crystal & symmetry & case & functional & work function φ [eV] \\
\hline
AuCu (100) & Pmmn, No. 59 & 8.4 Å slab & PBEsol & 4.8 \\
WReS$_{3}$Te & P2$_{1}$/m, No. 11 & 2D sheet, 2 layers thick & LDA & 4.0 \\
tungsten diphosphide (WP$_{2}$) & Cmc2$_{1}$, No. 36 & (010) surface plane, 16.7 Å slab & PBE & 5.0 \\
Hf2CO & R-3m & (10-10) surface, 3.7 Å film & PBEsol & 3.8 \\